Simulation summary

## a free-standing (-111) film of 8 cation layers cut from monoclinic (P21/c) HfO2, bare
r2SCAN+rVV10 results
remark: not checked against measurements; the k-mesh can miss a band edge
E_vac − E_VBM averaged over both surfaces: 6.84 eV
E_ea averaged over the two sides: 2.70 eV
computed bandgap energy (counting any surface states): 4.15 eV

## vacuum-separated ZrO2 (110) slab containing 6 cation layers and constructed from the monoclinic structure (space group P21/c), unpassivated
r2SCAN+rVV10 results
remark: the same calculation in HSE06 missed its lab check; the k-mesh can miss a band edge
ionization energy from the bulk VBM averaged over both surfaces: 6.06 eV

## a free-standing (10-10) film of 2 cation layers cut from hexagonal (P-3m1) La2O3, indexed on a 3.9 × 3.9 × 6.1 Å cell, bare
r2SCAN+rVV10 results
remark: the same calculation in HSE06 missed its lab check; it may have no barrier to the lower form; only metastable; the k-mesh can miss a band edge
ionization energy from the bulk VBM averaged over both surfaces: 5.92 eV

## vacuum-separated Hf0.5Zr0.5O2 (010) slab containing 8 cation planes and constructed from the nonpolar orthorhombic structure (space group Pbcn), clean slab, Hf and Zr on alternating planes, indexed to a 4.9 × 5.7 × 5.2 Å bulk cell
one-shot HSE06 on r2SCAN+rVV10 orbitals and geometries results
remark: this method missed its lab check; the k-mesh can miss a band edge
IE from the bulk valence band edge (higher-E_vac face): 8.85 eV
bulk-referenced IP of the surface with the lower vacuum energy: 8.37 eV